crystal	system	theory	remark	result
Ru(acac)2* + O* → Ru(CH₃C(O)CHC(CH₂)O)(acac)* + OH* on Ru(0001)	acac: acetylacetonate	harmonic transition-state theory on optB88-vdW//rev-vdW-DF2	the same calculation in rev-vdW-DF2 missed its lab check on barriers	log10(k_f/s⁻¹) at 200 °C, per site at unit coverages 2.8; log10(k_f/s⁻¹) at 300 °C, per site at unit coverages 4.8; log10(k_f/s⁻¹) at 400 °C, per site at unit coverages 6.3; log10 of the reverse rate coefficient in s⁻¹ per surface site at 300 °C, for unit coverages of the reacting species 4.6
reaction Ni(iPr-dad)* → Ni* + iPr-dad* on Si-terminated NiSi2(111)	iPr-dad: 1,4-diisopropyl-1,4-diazabutadiene	harmonic transition-state theory on optB88-vdW//rev-vdW-DF2	the same calculation in rev-vdW-DF2 missed its lab check on barriers; the saddle has no imaginary mode on a rigid slab; the barrier may be too low, as DFT didn't follow the whole path	log10 k_fwd (s⁻¹) at 200 °C 6.3; log10 k_fwd (s⁻¹) at 300 °C 7.4; log10 k_fwd (s⁻¹) at 400 °C 8.1; log10 of the reverse rate coefficient in s⁻¹ per surface site at 300 °C, for unit coverages of the reacting species 3.6
reaction EtCpH* → (EtCp)* + H* on Ru/Si-terminated CsCl-type RuSi(110)	EtCpH: 1-ethylcyclopentadiene	harmonic transition-state theory on r2SCAN+rVV10//rev-vdW-DF2	the same calculation in rev-vdW-DF2 missed its lab check on barriers	log10 k_fwd (s⁻¹) at 200 °C 5.3; log10 k_fwd (s⁻¹) at 300 °C 6.8; log10 k_fwd (s⁻¹) at 400 °C 7.8; log10 of the reverse rate coefficient in s⁻¹ per surface site at 300 °C, for unit coverages of the reacting species 6.9; log10 of the reactive sticking coefficient at 300 °C 0.0
the reaction TiNF3* + H* → TiNF2* + HF* on N/Ti-terminated TiN(100)	-	harmonic transition-state theory on RPBE//rev-vdW-DF2	freeing the products takes more than this barrier; a reactant or product has no intact minimum	log10(k_f/s⁻¹) at 200 °C, per site at unit coverages -2.5; log10(k_f/s⁻¹) at 300 °C, per site at unit coverages 0.3; log10(k_f/s⁻¹) at 400 °C, per site at unit coverages 2.3
splitting of CH₃NH* into CH₃* + NH* on the mixed nickel/silicon-terminated NiSi(111) surface	-	harmonic transition-state theory on optB88-vdW//rev-vdW-DF2	the same calculation in rev-vdW-DF2 missed its lab check on barriers	log10 k_fwd (s⁻¹) at 200 °C -7.2; log10 k_fwd (s⁻¹) at 300 °C -3.7; log10 k_fwd (s⁻¹) at 400 °C -1.3; log10 of the reverse rate coefficient in s⁻¹ per surface site at 300 °C, for unit coverages of the reacting species -11.9
reaction MoO2Cl2* + SiH3* → MoO2Cl* + SiH3Cl* on Mo/Si-terminated tetragonal MoSi2(110)	-	harmonic transition-state theory on r2SCAN+rVV10//rev-vdW-DF2	the same calculation in rev-vdW-DF2 missed its lab check on barriers	log10(k_f/s⁻¹) at 200 °C, per site at unit coverages 5.4; log10(k_f/s⁻¹) at 300 °C, per site at unit coverages 6.9; log10(k_f/s⁻¹) at 400 °C, per site at unit coverages 7.9; log10 of the reverse rate coefficient in s⁻¹ per surface site at 300 °C, for unit coverages of the reacting species 8.1
decomposition SiCl₃F* → SiCl₃* + F* over Ni-terminated δ-Ni₂Si(100), indexed with b < a < c	-	harmonic transition-state theory on RPBE//rev-vdW-DF2	only an estimate, as no saddle converged; the reactant is unbound in this method, so this means little	log10 k_fwd (s⁻¹) at 200 °C 2.7; log10 k_fwd (s⁻¹) at 300 °C 4.5; log10 k_fwd (s⁻¹) at 400 °C 5.8
elementary step CH₂NH* → CHNH* + H* on the Si-terminated (210) surface of TiSi (cell with b < c < a)	-	harmonic transition-state theory on optB88-vdW//rev-vdW-DF2	the same calculation in rev-vdW-DF2 missed its lab check on barriers	log10 k_fwd (s⁻¹) at 200 °C 7.2; log10 k_fwd (s⁻¹) at 300 °C 8.3; log10 k_fwd (s⁻¹) at 400 °C 9.0; log10 of the reverse rate coefficient in s⁻¹ per surface site at 300 °C, for unit coverages of the reacting species 8.2; log10 of the reactive sticking coefficient at 300 °C 0.0
SiCl₂CH₃* → CH₃* + SiCl₂* on Si-terminated NbSi₂(101̄2)	-	harmonic transition-state theory on RPBE//rev-vdW-DF2	-	log10 k_fwd (s⁻¹) at 200 °C 0.7; log10 k_fwd (s⁻¹) at 300 °C 2.7; log10 k_fwd (s⁻¹) at 400 °C 4.1; log10 of the reverse rate coefficient in s⁻¹ per surface site at 300 °C, for unit coverages of the reacting species 2.3
HCOOH* → COOH* + H* on Mo(110) precovered with 8.9 Cl/nm²	1.12 nm² of surface per periodic cell	harmonic transition-state theory on RPBE//rev-vdW-DF2	the layer rearranges into a higher form than its reference, and a lower one may exist	log10 k_fwd (s⁻¹) at 200 °C -12.1; log10 k_fwd (s⁻¹) at 300 °C -8.2; log10 k_fwd (s⁻¹) at 400 °C -5.5; log10 of the reverse rate coefficient in s⁻¹ per surface site at 300 °C, for unit coverages of the reacting species 5.6; base-10 logarithm of the reaction probability per incident gas molecule at 300 °C, if not blocked by the layer -24.5
the reaction Al(CH3CH(CH2)CH3)(CH3O)* → Al(CH3O)* + CH3CH(CH2)CH3* on Al-terminated Al3Ta(110)	-	harmonic transition-state theory on RPBE//rev-vdW-DF2	no saddle, and the path may rise further	log10 k_fwd (s⁻¹) at 200 °C 2.6; log10 k_fwd (s⁻¹) at 300 °C 4.5; log10 k_fwd (s⁻¹) at 400 °C 5.8; log10 of the reverse rate coefficient in s⁻¹ per surface site at 300 °C, for unit coverages of the reacting species 12.1
CH₂CCH(ads) → CHCCH(ads) + H(ads) on Si-terminated CoSi₂(111)	-	harmonic transition-state theory on r2SCAN+rVV10//rev-vdW-DF2	the same calculation in rev-vdW-DF2 missed its lab check on barriers	log10 k_fwd (s⁻¹) at 200 °C 0.5; log10 k_fwd (s⁻¹) at 300 °C 2.7; log10 k_fwd (s⁻¹) at 400 °C 4.3; log10 of the reverse rate coefficient in s⁻¹ per surface site at 300 °C, for unit coverages of the reacting species 3.0
surface reaction AlFI₂_ads → AlFI_ads + I_ads on NiAl(110), Al/Ni termination	-	harmonic transition-state theory on rev-vdW-DF2	this method missed its lab check on barriers; a bond is so stretched that an adsorbate may be little more than its pieces	log10 k_fwd (s⁻¹) at 200 °C 10.8; log10 k_fwd (s⁻¹) at 300 °C 11.1; log10 k_fwd (s⁻¹) at 400 °C 11.3
the reaction CH2C* → CHC* + H* on Ir(211)	-	harmonic transition-state theory on r2SCAN+rVV10//rev-vdW-DF2	the same calculation in rev-vdW-DF2 missed its lab check on barriers	log10 k_fwd (s⁻¹) at 200 °C 12.0; log10 k_fwd (s⁻¹) at 300 °C 12.2; log10 k_fwd (s⁻¹) at 400 °C 12.3; log10 of the reverse rate coefficient in s⁻¹ per surface site at 300 °C, for unit coverages of the reacting species 4.5
reaction SiN(CH3)2* → N(CH3)2* + Si* on Si-terminated HfSi(210) (axes b < c < a)	-	harmonic transition-state theory on r2SCAN+rVV10//rev-vdW-DF2	the same calculation in rev-vdW-DF2 missed its lab check on barriers	log10 k_fwd (s⁻¹) at 200 °C 4.1; log10 k_fwd (s⁻¹) at 300 °C 5.8; log10 k_fwd (s⁻¹) at 400 °C 7.0; log10 of the reverse rate coefficient in s⁻¹ per surface site at 300 °C, for unit coverages of the reacting species 6.8
scission of SiClF₃* into SiClF₂* and F* on the (011) face of IrSi terminated by Si (axes b < a < c)	-	harmonic transition-state theory on RPBE//rev-vdW-DF2	the reactant is unbound in this method, so this means little	log10 k_fwd (s⁻¹) at 200 °C 1.4; log10 k_fwd (s⁻¹) at 300 °C 3.2; log10 k_fwd (s⁻¹) at 400 °C 4.5
step in which adsorbed CH₃C(CH₃)N and adsorbed O react to give adsorbed CH₃C(CH₂)N and adsorbed OH on Ni(111)	-	harmonic transition-state theory on optB88-vdW//rev-vdW-DF2	the same calculation in rev-vdW-DF2 missed its lab check on barriers	log10(k_f/s⁻¹) at 200 °C, per site at unit coverages 3.2; log10(k_f/s⁻¹) at 300 °C, per site at unit coverages 4.9; log10(k_f/s⁻¹) at 400 °C, per site at unit coverages 6.0; log10 of the reverse rate coefficient in s⁻¹ per surface site at 300 °C, for unit coverages of the reacting species 8.4
surface reaction Al(CH₃)₃Cl_ads → Al(CH₃)₃_ads + Cl_ads on RhAl(110), Al/Rh termination	-	harmonic transition-state theory on rev-vdW-DF2	this method missed its lab check on barriers; a pose with a barely broken bond is lower	log10 k_fwd (s⁻¹) at 200 °C 11.0; log10 k_fwd (s⁻¹) at 300 °C 11.3; log10 k_fwd (s⁻¹) at 400 °C 11.5
conversion of the ring species cyclo[CCH(O)CH₂CH₂CCHCH₂CH]* to cyclo[CCH(O)CH₂CH₂CCHCHCH]* with release of H* onto Rh(211)	-	harmonic transition-state theory on rev-vdW-DF2	this method missed its lab check on barriers	log10 k_fwd (s⁻¹) at 200 °C 8.8; log10 k_fwd (s⁻¹) at 300 °C 9.6; log10 k_fwd (s⁻¹) at 400 °C 10.1; log10 of the reverse rate coefficient in s⁻¹ per surface site at 300 °C, for unit coverages of the reacting species 2.5
the reaction BCl3* → BCl2* + Cl* on Co(0001)	-	harmonic transition-state theory on rev-vdW-DF2	this method missed its lab check on barriers	log10 k_fwd (s⁻¹) at 200 °C 12.1; log10 k_fwd (s⁻¹) at 300 °C 12.2; log10 k_fwd (s⁻¹) at 400 °C 12.3; log10 of the reverse rate coefficient in s⁻¹ per surface site at 300 °C, for unit coverages of the reacting species 7.1; log10 of the reactive sticking coefficient at 300 °C 0.0
surface reaction IrF(ads) + H(ads) → Ir(ads) + HF(ads) on IrAl(110), Al/Ir-terminated	-	harmonic transition-state theory on RPBE//rev-vdW-DF2	the saddle is only one stage's, and another may be higher; DFT didn't follow the whole path	log10(k_f/s⁻¹) at 200 °C, per site at unit coverages -2.5; log10(k_f/s⁻¹) at 300 °C, per site at unit coverages 0.1; log10(k_f/s⁻¹) at 400 °C, per site at unit coverages 1.9; log10 of the reverse rate coefficient in s⁻¹ per surface site at 300 °C, for unit coverages of the reacting species 10.8
SiCl₃OCH₃(ads) → SiCl₂OCH₃(ads) + Cl(ads) on Si-terminated TaSi₂(101̄2)	-	harmonic transition-state theory on r2SCAN+rVV10//rev-vdW-DF2	the same calculation in rev-vdW-DF2 missed its lab check on barriers	log10 k_fwd (s⁻¹) at 200 °C 5.7; log10 k_fwd (s⁻¹) at 300 °C 6.9; log10 k_fwd (s⁻¹) at 400 °C 7.8; log10 of the reverse rate coefficient in s⁻¹ per surface site at 300 °C, for unit coverages of the reacting species -4.9; log10 of the reactive sticking coefficient at 300 °C -5.9
COOH* → CO* + OH* on Si-terminated Mo₃Si(110)	-	harmonic transition-state theory on optB88-vdW//rev-vdW-DF2	the same calculation in rev-vdW-DF2 missed its lab check on barriers; the saddle is mainly another motion than the bond's breaking	log10 k_fwd (s⁻¹) at 200 °C 7.9; log10 k_fwd (s⁻¹) at 300 °C 8.9; log10 k_fwd (s⁻¹) at 400 °C 9.6; log10 of the reverse rate coefficient in s⁻¹ per surface site at 300 °C, for unit coverages of the reacting species -3.6
reaction Ti(N(CH3)2)3(Cp)* → Ti(N(CH3)2)2(Cp)* + N(CH3)2* on Al-terminated Al3Ti(110)	-	harmonic transition-state theory on RPBE//rev-vdW-DF2	the reactant is unbound in this method, so this means little	log10 k_fwd (s⁻¹) at 200 °C 2.1; log10 k_fwd (s⁻¹) at 300 °C 3.7; log10 k_fwd (s⁻¹) at 400 °C 4.9
C₂H₅* dissociation to CH₃* + CH₂* on Si-terminated TiSi₂ (C54) (111)	-	harmonic transition-state theory on optB88-vdW//rev-vdW-DF2	the same calculation in rev-vdW-DF2 missed its lab check on barriers	log10 k_fwd (s⁻¹) at 200 °C -6.3; log10 k_fwd (s⁻¹) at 300 °C -2.8; log10 k_fwd (s⁻¹) at 400 °C -0.4; log10 of the reverse rate coefficient in s⁻¹ per surface site at 300 °C, for unit coverages of the reacting species -0.5
CHCHCH(a) → C₂H₂(a) + CH(a), θ-CuAl₂(001), Al termination	-	harmonic transition-state theory on r2SCAN+rVV10//rev-vdW-DF2	the same calculation in rev-vdW-DF2 missed its lab check on barriers; a much lower path may exist	log10 k_fwd (s⁻¹) at 200 °C -2.9; log10 k_fwd (s⁻¹) at 300 °C -0.1; log10 k_fwd (s⁻¹) at 400 °C 1.8; log10 of the reverse rate coefficient in s⁻¹ per surface site at 300 °C, for unit coverages of the reacting species -1.6
adsorbed NH splitting into H* and N* on Si-terminated MnP-type RhSi(011) (cell axes ordered b < a < c)	-	harmonic transition-state theory on r2SCAN+rVV10//rev-vdW-DF2	the same calculation in rev-vdW-DF2 missed its lab check on barriers	log10 k_fwd (s⁻¹) at 200 °C -3.9; log10 k_fwd (s⁻¹) at 300 °C -0.9; log10 k_fwd (s⁻¹) at 400 °C 1.2; log10 of the reverse rate coefficient in s⁻¹ per surface site at 300 °C, for unit coverages of the reacting species 3.9
reaction CO* → C* + O* on Al-terminated γ-TiAl(110)	-	harmonic transition-state theory on optB88-vdW//rev-vdW-DF2	the same calculation in rev-vdW-DF2 missed its lab check on barriers	log10 k_fwd (s⁻¹) at 200 °C 9.9; log10 k_fwd (s⁻¹) at 300 °C 10.4; log10 k_fwd (s⁻¹) at 400 °C 10.8; log10 of the reverse rate coefficient in s⁻¹ per surface site at 300 °C, for unit coverages of the reacting species -7.8; log10 of the reactive sticking coefficient at 300 °C 0.0
dissociation step Al(C₂H₅)₃(a) → Al(C₂H₅)₂(a) + C₂H₅(a) on the Al-terminated RuAl(100) slab with extra Al preadsorbed at an areal density of 14.9 nm⁻²	1.07 nm² of surface per periodic cell	harmonic transition-state theory on rev-vdW-DF2	this method missed its lab check on clean surfaces' barriers; an adsorbed state may be short-lived; the layer is metastable; no saddle, as the path falls straight to the products; may be too fast, as any rise to the separated fragments isn't counted	log10 k_fwd (s⁻¹) at 200 °C 12.4; log10 k_fwd (s⁻¹) at 300 °C 12.3; log10 k_fwd (s⁻¹) at 400 °C 12.3